| Crystal | Symmetry | System | Theory | Calculated E_gap [eV] |
|---|---|---|---|---|
| trigonal Sn2CaTe3 | P-3m1, No. 164 | (10-10) face, 11.6 Å thick film | HSE06 | 1.01 |